Computed values

formula & space group & system & method & remark & copper interstitial migration energy along the most favorable pathway [eV] \\
\hline
praseodymium zirconate (Pr$_{2}$Zr$_{2}$O$_{7}$) & Fd$\bar{3}$m & - & r2SCAN (on a learned potential's structures, which DFT didn't relax again where its forces were small, with any size correction from that potential's own relaxations) & - & 1.07 \\
Cr$_{2}$MnNa$_{2}$O$_{6}$ & Cmcm & ion: Cu, by: interstitial, directions: 1 & r2SCAN+U (on a learned potential's structures, which DFT didn't relax again where its forces were small, with any size correction from that potential's own relaxations) & - & 0.465 \\
two-layer pseudowollastonite (CaSiO3) & C2/c & - & r2SCAN (on a learned potential's structures, which DFT didn't relax again where its forces were small, with any size correction from that potential's own relaxations) & - & 0.737 \\
LiMgVO4 & Cmcm & ion: Cu, by: interstitial, directions: 1 & r2SCAN (on a learned potential's structures, which DFT didn't relax again where its forces were small, with any size correction from that potential's own relaxations) & - & 0.623 \\
HfGeO4 & I41/a & ion: Cu, by: interstitial, directions: 1 & r2SCAN (on a learned potential's structures, which DFT didn't relax again where its forces were small, with any size correction from that potential's own relaxations) & here with no correction for the supercell's size & 0.771 \\
Ruddlesden–Popper Zr$_{2}$Ba$_{3}$O$_{7}$ & - & - & r2SCAN (on a learned potential's structures, which DFT didn't relax again where its forces were small, with any size correction from that potential's own relaxations) & here with no correction for the supercell's size & 0.485 \\
K2NiF4-type strontium orthotitanate & - & - & r2SCAN (on a learned potential's structures, which DFT didn't relax again where its forces were small, with any size correction from that potential's own relaxations) & here with no correction for the supercell's size & 0.45 \\
ZrLi$_{2}$TeO$_{6}$ & R3 & - & r2SCAN (on a learned potential's structures, which DFT didn't relax again where its forces were small, with any size correction from that potential's own relaxations) & - & 0.218 \\
pyrochlore ytterbium stannate & - & - & r2SCAN (on a learned potential's structures, which DFT didn't relax again where its forces were small, with any size correction from that potential's own relaxations) & - & 1.934 \\
CaY2O4 & Fd-3m & - & r2SCAN (on a learned potential's structures, which DFT didn't relax again where its forces were small, with any size correction from that potential's own relaxations) & - & 0.581 \\
Ca13Nb3Si8O36 & P1 & - & r2SCAN (on a learned potential's structures, which DFT didn't relax again where its forces were small, with any size correction from that potential's own relaxations) & - & 0.566 \\
trivanadium pentoxide (V$_{3}$O$_{5}$) & P2/c & - & r2SCAN+U (on a learned potential's structures, which DFT didn't relax again where its forces were small, with any size correction from that potential's own relaxations) & - & 0.748 \\
Ba2MnGe2O7 & P-421m & - & r2SCAN+U (on a learned potential's structures, which DFT didn't relax again where its forces were small, with any size correction from that potential's own relaxations) & here with no correction for the supercell's size & 0.851 \\
SnTi$_{3}$O$_{8}$ & P2 & - & r2SCAN (on a learned potential's structures, which DFT didn't relax again where its forces were small, with any size correction from that potential's own relaxations) & here with no correction for the supercell's size & 0.762 \\
MnGeO4 & I41md & - & r2SCAN+U (on a learned potential's structures, which DFT didn't relax again where its forces were small, with any size correction from that potential's own relaxations) & - & 0.287 \\
NaTbO2 & I41/amd & - & r2SCAN (on a learned potential's structures, which DFT didn't relax again where its forces were small, with any size correction from that potential's own relaxations) & - & 0.561 \\
rubidium triborate (RbB$_{3}$O$_{5}$) & P2$_{1}$2$_{1}$2$_{1}$ & ion: Cu, by: interstitial, directions: 1 & r2SCAN (on a learned potential's structures, which DFT didn't relax again where its forces were small, with any size correction from that potential's own relaxations) & here with no correction for the supercell's size & 0.768 \\
VBaTeO$_{6}$ & P$\bar{3}$1c & - & r2SCAN+U (on a learned potential's structures, which DFT didn't relax again where its forces were small, with any size correction from that potential's own relaxations) & - & 0.47 \\
CaSnO3 & R-3 & - & r2SCAN (on a learned potential's structures, which DFT didn't relax again where its forces were small, with any size correction from that potential's own relaxations) & - & 1.736 \\
strontium gallate (SrGa$_{2}$O$_{4}$) & P2$_{1}$/c & - & r2SCAN (on a learned potential's structures, which DFT didn't relax again where its forces were small, with any size correction from that potential's own relaxations) & - & 1.691 \\
MgHg4Te5 & I-4m2 & ion: Cu, by: interstitial, directions: 1 & r2SCAN+rVV10 (on a learned potential's structures, which DFT didn't relax again where its forces were small, with any size correction from that potential's own relaxations) & - & 0.3 \\
In$_{4}$Sc$_{2}$O$_{9}$ & P$\bar{3}$c1 & ion: Cu, by: interstitial, directions: 1 & r2SCAN+U (on a learned potential's structures, which DFT didn't relax again where its forces were small, with any size correction from that potential's own relaxations) & - & 1.008 \\
GeSi$_{2}$O$_{6}$ & C2 & ion: Cu, by: interstitial, directions: 1 & r2SCAN (on a learned potential's structures, which DFT didn't relax again where its forces were small, with any size correction from that potential's own relaxations) & - & 0.133 \\
MnFeSiO4 & Pnma & ion: Cu, by: interstitial, directions: 1 & r2SCAN+U (on a learned potential's structures, which DFT didn't relax again where its forces were small, with any size correction from that potential's own relaxations) & - & 1.073 \\
Al2SiO5 & Cmcm & - & r2SCAN (on a learned potential's structures, which DFT didn't relax again where its forces were small, with any size correction from that potential's own relaxations) & - & 1.448 \\
AlGeO$_{3}$ & P$\bar{3}$1m & - & r2SCAN (on a learned potential's structures, which DFT didn't relax again where its forces were small, with any size correction from that potential's own relaxations) & - & 0.218 \\
calcium metagermanate perovskite & Pnma & ion: Cu, by: interstitial, directions: 1 & r2SCAN (on a learned potential's structures, which DFT didn't relax again where its forces were small, with any size correction from that potential's own relaxations) & - & 0.662 \\